DFT results

Mo(110) with a (2×1) overlayer of 0.5 ML O in threefold hollow sites, reaction HfCp(NMe2)3 → Hf(C5H5)(NMe2)2* + NMe2* (HfCp(NMe2)3 = (cyclopentadienyl)tris(dimethylamido)hafnium), 1.12 nm² cell | r2SCAN+rVV10 (remark: crowded by its periodic images) | Bader atomic charge of the Mo atom taking part in the reaction, at the transition state: 0.70 e | Bader atomic charge of the Hf atom taking part in the reaction, at the transition state: 2.47 e | Bader atomic charge of the N atom taking part in the reaction, at the transition state: -1.19 e
amorphous MoO3 with 4.1 OH per nm² (a model of molybdenum's native oxide), carrying the product of O-H* + MoO2(acac)2 → O-MoO2(acac)* + Hacac, reaction MoO2(acac)* + H2 → MoHO(OH)(acac)*, 1.46 nm² cell | r2SCAN+rVV10 (remark: one patch of a glass that a learned potential made; the precursor's own reaction is doubtful) | Bader atomic charge of the Mo atom taking part in the reaction, at the transition state: 2.69 e | Bader atomic charge of the O atom taking part in the reaction, at the transition state: -0.90 e